{"formula": "a-InGaZnO (In:Ga:Zn = 1:1:4)", "case": "Zn atom (with a share of the trapped electrons; neighbours O at 1.97, 2.05 and 2.07 Å; nearest metal Zn at 2.50 Å; 1.58 Å from the defect) at an O vacancy with one H 2.9 Å away (charge -1; as H on metal; the missing O was bonded to 4 Zn; the metals nearest to the vacant site are Zn at 1.1 Å, Zn at 1.6 Å, Zn at 2.2 Å, Zn at 3.2 Å and Zn at 3.3 Å)", "xc": "r2SCAN meta-GGA", "remark": "a learned potential made the glass; metals trap two of the electrons, and in HSE06 such forms are almost never as stable as charge +1; includes a lasting rearrangement of the glass", "increase in s-electron count within the atomic sphere relative to the same atom without the defect": 0.04}
{"formula": "dissociative (e,2e) ionization of gas-phase Pt(CO)3(PH3) to PH3⁺ and neutral Pt(CO)3", "xc": "CCSD(T)//ωB97X-D3(BJ)", "remark": "not checked against measurements", "thermodynamic threshold (T = 0 K) [eV]": 10.48}
{"formula": "one Au adatom on the Ag(111) surface biaxially compressed by 1.5%", "xc": "DFT (PBEsol)", "remark": "not checked against measurements", "surface migration energy by the hopping mechanism, easiest direction [eV]": 0.079}
{"formula": "initially bare NiSi(010) surface (Pnma, shortest axis b) at an adsorbed N coverage of 10.6 nm⁻²", "case": "1.13 nm² cell", "xc": "RPBE//r2SCAN+rVV10", "remark": "a rebuilt layer, which a real surface needn't reach; the starting surface has a lower form", "work function [eV]": 4.45, "work function change relative to the unmodified surface [eV]": -0.10}
{"formula": "a-InGaZnO (In:Ga:Zn = 2:3:1)", "case": "Ga atom (bonded to 4 O; 3.25 Å from the defect) at an O vacancy with one H 6.0 Å away (charge -1; as H on metal; the missing O was bonded to 1 In and 2 Ga; the metals nearest to the vacant site are In at 2.0 Å, Zn at 2.3 Å, Ga at 2.5 Å, Ga at 3.0 Å and In at 3.1 Å)", "xc": "r2SCAN meta-GGA", "remark": "not checked against measurements; a learned potential made the glass; it may ionize in a larger cell; metals trap two of the electrons, and in HSE06 such forms are almost never as stable as charge +1; without the cell's charged background, about 0.2 eV higher per unit of positive charge; with the core hole its sign may differ", "initial-state gallium 1s core-electron binding energy minus its mean value in the film without defects [eV]": -0.22, "change in the atom's initial-state Ga 1s binding energy on introducing the defect [eV]": -0.05}
{"formula": "gas-phase dissociative electron attachment e⁻ + NbO(OH)(OiPr)2 → NbO(OH)(OiPr) + OiPr⁻", "xc": "PBE0-D3(BJ)//ωB97X-D3(BJ)", "remark": "not checked against measurements", "thermodynamic threshold (T = 0 K) [eV]": 2.97}
{"formula": "bond scission of adsorbed SiI3N(CH3)2 that gives N(CH3)2* and SiI3* on the Si-terminated (110) surface of Mo5Si3", "xc": "rev-vdW-DF2", "remark": "not checked against measurements", "reaction energy E_rxn, non-interacting separate adsorbates [eV]": -1.74}
{"formula": "zinc-blende indium monophosphide", "sg": "F-43m, No. 216", "case": "Cr substituting for In (Cr(In)), net spin 2 μB at charge +1 and 3 μB at charge 0", "xc": "HSE06 hybrid DFT", "remark": "may be a broken-symmetry spin state; from an extrapolated curve; such barriers missed their lab check, and real ones can be far lower", "classical thermal barrier for electron capture from the 1D configuration-coordinate model, starting charge state +1 [eV]": 0.97}
{"formula": "anatase titanium(IV) oxide", "case": "Y–Mg defect pair (Y(Ti)–Mg(Ti)), in its lowest form at each charge", "xc": "HSE06 hybrid DFT", "remark": "not checked against measurements", "relaxation volume ΔV_rel of the -1 charge state, Fermi energy at the valence band edge [Å³]": 21.1, "V_rel (q = -1, EF = CBM) [Å³]": 21.3, "strain derivative of the defect formation energy, dE_f/dε, for biaxial tension in the (001) plane, q = -1, EF at the VBM [meV/%]": -193, "lowest slope of formation energy vs. tensile strain among defect orientations, uniaxial stress along [100], charge -1, Fermi level at the valence band maximum [meV/%]": -84, "strain coefficient of the formation energy (tension positive) for uniaxial loading along [100] with free lateral relaxation, most positive over orientations, charge -1, Fermi level at EV [meV/%]": -70}
{"formula": "Zn/Ti co-substituted AlN in the layered hexagonal phase, kept flat, with cation-site fractions of 16.7% and 16.7%, respectively", "case": "clamped to the wurtzite phase's (0001) plane at +2% biaxial strain, one quasi-random Al32Zn8Ti8N48 cell", "xc": "DFT (PBEsol)", "remark": "not checked against measurements", "energy difference from the wurtzite film, E − E_film(wurtzite) [meV per formula unit]": 169.0}
{"formula": "Cl on O's site in amorphous In2O3", "case": "at an O site originally bonded to In at 2.10 Å, In at 2.18 Å, In at 2.21 Å, In at 2.22 Å, Fermi level at the conduction band minimum, against ½Cl2 and ½O2", "xc": "HSE06 (relaxed in HSE06)", "remark": "a learned potential made the glass; not checked against measurements; one site in one model; includes a lasting rearrangement of the glass", "E^f (q = +1) [eV]": 0.85}
{"formula": "hydroxylated (101) face of α-cristobalite SiO2 with 4.9 OH nm⁻² present as single silanols", "case": "band of the Si-O stretch of OH bonded to Si and Y (one mode per cell) at the reacting site before the step Y-O-H* + HfCl4 → Y-O-HfCl3* + HCl (earlier: YCp3 binds at O-H and loses Cp as CpH, then H2O replaces the grafted group's Cp with OH, releasing CpH (twice)), 1.6 nm² cell", "xc": "DFT (PBEsol)", "remark": "not checked against measurements; one OH had gained or lost an atom beforehand, which the equation doesn't show", "IR intensity per cell with the field normal to the surface [km/mol]": 48}